Calculated properties

Within r²SCAN+rVV10 on r²SCAN geometries, (111) cleavage through a layer of substitutional Ir on Cu sites in cubic copper (space group Fm-3m) (4.52 Ir atoms/nm² (1 per 4 primitive surface cells), charge-neutral supercell, cleaved between atomic layers 2.06 Å apart) (remark: not checked against measurements) is found to have a change in the rigid work of separation per Ir atom (from the pure crystal's) of 0.35 eV, a peak traction (in rigid separation, estimated at r2SCAN's peak opening) of 26.8 GPa and a relative change in the peak traction (from the pure crystal's, estimated at r2SCAN's peak opening) of 11.6 %.